Computed values

Task: estimate the r2SCAN+U result for rhombohedral CdNi2O6Te (No. 146).
Answer: magnetization M 0.00 μB/atom

Q: What does r2SCAN give for hexagonal Hf3InN2 (No. 194)?
A: The magnetization M is 0.00 μB/atom.

Task: estimate the r2SCAN result for orthorhombic AgCd2InS4 (No. 31).
Answer: magnetization M 0.00 μB/atom

Task: estimate the r2SCAN result for ilmenite FeTiO3 (R-3).
Answer: magnetization M 0.80 μB/atom

Task: estimate the r2SCAN+rVV10 result for Ba2Mn2As2O (P63/mmc).
Answer: magnetization M 0.00 μB/atom

Task: estimate the r2SCAN result for trigonal Hf3N4Y2 (No. 164).
Answer: magnetization M 0.00 μB/atom

Q: What does r2SCAN give for cubic Cd2O8Sn3 (No. 212)?
A: The magnetization M is 0.00 μB/atom.

Q: What does r2SCAN give for cubic Co2FeMn (No. 225)?
A: The magnetization M is 2.27 μB/atom.